{"formula": "ordered BaHf0.5Ti0.5RhP2", "sg": "C222", "xc": "r2SCAN", "E_form [eV atom⁻¹]": -1.22}
{"formula": "SrMgPd6", "sg": "P4/mmm", "xc": "HSE06", "remark": "doubtful: it includes the strain energy of another functional's geometry", "E_form [eV atom⁻¹]": -0.54}
{"formula": "YRuGa5", "sg": "P4/mmm", "xc": "r2SCAN", "E_form [eV atom⁻¹]": -0.52}
{"formula": "CuAlSnSe4", "sg": "I-4", "xc": "AM05", "E_form [eV atom⁻¹]": -0.45}
{"formula": "Ir4CuAl3", "sg": "P4/mmm", "xc": "r2SCAN+rVV10", "remark": "doubtful: it includes the strain energy of another functional's geometry", "E_form [eV atom⁻¹]": -0.77}
{"formula": "SrPb2SiCl2", "sg": "Immm", "xc": "rVV10", "E_form [eV atom⁻¹]": -0.97}
{"formula": "Na2InYI6", "sg": "R3", "xc": "PET-OMAD-S (machine-learned potential)", "E_form [eV atom⁻¹]": -1.28}
{"formula": "CrTiWN3", "sg": "P3m1", "xc": "HSE06", "E_form [eV atom⁻¹]": -0.59}
{"formula": "Ta2PtAg3", "sg": "R-3m", "xc": "PBEsol", "E_form [eV atom⁻¹]": 0.40}
{"formula": "V2FeNi9", "sg": "Immm", "xc": "N12", "E_form [eV atom⁻¹]": -0.15}
{"formula": "WZr4TiN6", "sg": "P4mm", "xc": "r2SCAN+D3(BJ)-ATM", "E_form [eV atom⁻¹]": -1.61}
{"formula": "LuZr3", "sg": "P4/mmm", "xc": "PBEsol", "E_form [eV atom⁻¹]": 0.07}
{"formula": "Ti6Nb2PdPt3", "sg": "I4mm", "xc": "PBEsol", "E_form [eV atom⁻¹]": -0.57}
{"formula": "ordered Mo1.5W0.5IrNi", "sg": "Fmm2", "xc": "LDA", "remark": "doubtful: it includes the strain energy of another functional's geometry", "E_form [eV atom⁻¹]": -0.15}
{"formula": "Cs2LaBiTe4", "sg": "P2/m", "xc": "WC", "E_form [eV atom⁻¹]": -1.02}
{"formula": "ordered Ta0.75Nb0.25Ru", "sg": "Imm2", "xc": "SCAN", "remark": "doubtful: it includes the strain energy of another functional's geometry", "E_form [eV atom⁻¹]": -0.35}
{"formula": "RbY2TlTe4", "sg": "P-6m2", "xc": "r2SCAN", "E_form [eV atom⁻¹]": -1.47}
{"formula": "CaMgBi", "sg": "I4/mmm", "xc": "TPSS", "remark": "doubtful: it includes the strain energy of another functional's geometry", "E_form [eV atom⁻¹]": -0.64}
{"formula": "MgAu2Sn", "sg": "P4/mmm", "xc": "LDA", "E_form [eV atom⁻¹]": -0.32}
{"formula": "Ti5Te", "sg": "C2/m", "xc": "r2SCAN+SOC", "remark": "doubtful: it includes the strain energy of another functional's geometry", "E_form [eV atom⁻¹]": -0.24}
{"formula": "AgCuBr6", "sg": "P312", "xc": "HSE06", "E_form [eV atom⁻¹]": 0.03}
{"formula": "BeAg2Br4", "sg": "I-42m", "xc": "PBEsol", "E_form [eV atom⁻¹]": -0.71}
{"formula": "Ti6IrSb", "sg": "Pm-3", "xc": "rMS-RPBEl", "E_form [eV atom⁻¹]": -0.49}
{"formula": "ScInN2", "sg": "P4/nmm", "xc": "LDA", "E_form [eV atom⁻¹]": -1.13}
{"formula": "MgRhGa", "sg": "P-62m", "xc": "PET-MAD-S 1.6 (machine-learned potential)", "E_form [eV atom⁻¹]": -0.54}
{"formula": "ordered HgS0.75Se0.25", "sg": "I4/mmm", "xc": "MS-PBEl", "E_form [eV atom⁻¹]": 0.10}
{"formula": "VCrB", "sg": "Ima2", "xc": "r2SCAN", "E_form [eV atom⁻¹]": -0.43}
{"formula": "Cu2GaBTe2Se2", "sg": "C2", "xc": "PET-MAD-S 1.6 (machine-learned potential)", "E_form [eV atom⁻¹]": -0.23}
{"formula": "Nb2Mo2CN2", "sg": "Imm2", "xc": "PBEsol", "E_form [eV atom⁻¹]": -0.66}
{"formula": "ScHfAu4", "sg": "P4/mmm", "xc": "r2SCAN", "E_form [eV atom⁻¹]": -0.76}
{"formula": "Nb6WPt", "sg": "I4/mmm", "xc": "r2SCAN+D3(BJ)+SOC", "E_form [eV atom⁻¹]": -0.17}
{"formula": "Pd6CuAg2Zn3", "sg": "P-1", "xc": "PBEsol", "E_form [eV atom⁻¹]": -0.25}